Calculated properties

Calculations on BaY₃F₁₁ (P1̄, triclinic) with r²SCAN yield a hole mass (at 13° from a) of 31 m_e.

Calculations on Ag₂InAsS₄ (P1, triclinic) with r²SCAN yield an electrons per atom (filled shells, Ag 4d) of 9.9, a band centre from the valence band top (filled shells, Ag 4d) of -3.36 eV, an electrons per atom (filled shells, In 5s) of 1.0, a band centre from the valence band top (filled shells, In 5s) of -6.63 eV, an electrons per atom (filled shells, In 5p) of 1.5 and an electrons per atom (filled shells, As 4s) of 1.8.

With r2SCAN+rVV10, we obtain for Cs3KTe4 (Immm) a hole mass (along b) of 1.4 m_e, a hole mass (along a) of 3.0 m_e and a hole mass (along c) of 3.2 m_e.

Calculations on Cs6PbCl8 (R-3) with r2SCAN+rVV10 yield a distance to the next valence band of 0.44 eV.

With r²SCAN, we obtain for BiAlO₃ (R3m, rhombohedral) a quadrupole coupling size (Al) of 1.58 MHz, a highest NQR line (Al) of 0.473 MHz, a field gradient Vzz (O) of -2.86 ×10²¹ V/m², a field gradient's asymmetry (O) of 0.49, a quadrupole coupling size (O) of 1.77 MHz and a highest NQR line (O) of 0.509 MHz.

Calculations on Ca₃UP₄ (P2/c, monoclinic) with r²SCAN yield a computed band gap of 0.93 eV.

With r2SCAN+rVV10, we obtain for C₁₃H₁₃NO₂ (Cc, monoclinic) an electrons per atom (filled shells, N 2p) of 3.4 and a band centre from the valence band top (filled shells, N 2p) of -4.55 eV.

Calculations on FrRb₇O₃ (P3m1, trigonal) with HSE06 yield a computed band gap of 0.00 eV.

Calculations on La₃PdZn₂ (P4/mmm, tetragonal) with r²SCAN yield a unscreened plasma energy of free electrons of 3.84 eV, a least unscreened plasma energy over polarisations of 2.79 eV, a lowest plasmon of 11.38 eV, a plasmonic quality −ε1/ε2 at 633 nm of 0.24, a sunlight absorbed by an opaque piece of 39 % and a daylight through a 10 nm film of 25 %.

With r²SCAN, we obtain for CaMg2Au2 (I4/mmm) a mean Bader charge (Ca) of 1.46 e, a mean Bader charge (Mg) of 1.48 e and a mean Bader charge (Au) of -2.21 e.

With r²SCAN, we obtain for AgAuTe (F4̄3m, cubic) a reflectance (450 nm) of 40 %, a reflectance (550 nm) of 36 %, a reflectance (633 nm) of 34 % and a reflectance (650 nm) of 34 %.

Calculations on GaNbO₄ (Pnc2, orthorhombic) with r2SCAN shifted to the HSE06 gap yield an onset of direct absorption at 1 per μm of 4.84 eV, a computed onset above band gap of 0.14 eV, an onset of direct absorption at 10 per μm of 5.00 eV, a direct absorption at 589 nm of 0.00 per μm and an efficiency of an ideal solar cell 0.5 μm thick by direct absorption of 0.0 %.

Calculations on La₄BiPTe₂ (P2/m, monoclinic) with r2SCAN+rVV10 yield a states at the Fermi level of 0.47 per eV per atom.

With r²SCAN, we obtain for ordered LaMg₀.₇₅Zn₀.₂₅ (P4/mmm, tetragonal) a states at the Fermi level per eV per atom of its element (La 5d) of 1.55, a states at the Fermi level per eV per atom of its element (La 4f) of 0.11 and a states at the Fermi level per eV per atom of its element (Zn 3d) of 0.019.

Calculations on SrCuAs (P6₃/mmc, hexagonal) with r2SCAN shifted to the HSE06 gap yield a computed onset above band gap of 0.45 eV, an onset of direct absorption at 10 per μm of 2.12 eV, a direct absorption at 589 nm of 9.6 per μm and an efficiency of an ideal solar cell 0.5 μm thick by direct absorption of 11.2 %.

Calculations on Hg(HF)2(AsF6)2 (P-1) with r²SCAN yield a r2SCAN gap without the coupling of 4.49 eV.

With HSE06, we obtain for K₃EuGe₃O₈(OH)₂ (Pnma, orthorhombic) a computed band gap of 4.12 eV.

With r²SCAN, we obtain for Ni₂PtSn₆ (P3̄1m, trigonal) a field gradient Vzz (Ni) of -1.40 ×10²¹ V/m², a field gradient's asymmetry (Ni) of 0.00, a quadrupole coupling size (Ni) of 5.50 MHz, a highest NQR line (Ni) of 2.75 MHz, a field gradient Vzz (Sn) of -14.0 ×10²¹ V/m² and a field gradient's asymmetry (Sn) of 0.74.

Calculations on V₂CoIr (P4/mmm, tetragonal) with r²SCAN yield an elastic constant (C11) of 294 GPa, an elastic constant (C12) of 189 GPa, an elastic constant (C13) of 224 GPa, an elastic constant (C33) of 361 GPa, an elastic constant (C44) of 135 GPa and an elastic constant (C66) of 114 GPa.

Calculations on YAsS (I4/mmm, tetragonal) with r²SCAN yield a wavelength (dip in reflectance) of 480 nm and a reflectance (dip in reflectance) of 22 %.

With r²SCAN, we obtain for BaAu₂Ga (Pnma, orthorhombic) a unscreened plasma energy of free electrons of 2.62 eV, a least unscreened plasma energy over polarisations of 2.09 eV, a lowest plasmon of 10.32 eV, a plasmonic quality −ε1/ε2 at 633 nm of 0.11, a sunlight absorbed by an opaque piece of 43 % and a daylight through a 10 nm film of 31 %.

Calculations on Sr3YAg4 (P4/mmm) with r²SCAN yield a width of hyperbolic range of 0.00 eV and a mean interband ε2 from 800 to 2500 nm of 14.

Calculations on Y2SbP (R-3m) with r2SCAN+rVV10 yield a formation energy of -1.61 eV per atom.

With r²SCAN, we obtain for Pd8In2S (Immm) a formation energy of -0.41 eV per atom.